DFT results

Compound & Space group & Method & Bulk modulus [GPa] \\
\hline
Ba4PdPt3Te4 & C2 & SevenNet-l3i5 (machine-learned potential) & 62 \\
SrHfCoAs2 & I-4m2 & PET-OMat-S (machine-learned potential) & 64 \\
PdAs2 & Pa-3 & PET-OMAD-S (machine-learned potential) & 119 \\
Cd3HgZn3Se7 & R3m & GGA-PBEsol & 56 \\
NiCuAl2 & Fm-3m & GGA-PBEsol & 155 \\
Li2ZnBr3Cl & Cm & SG4 & 13 \\
Mg3ZnSe2Te2 & Amm2 & GGA-PBEsol & 44 \\
Au4Ge4BiSb3 & P3m1 & GGA-PBEsol & 70 \\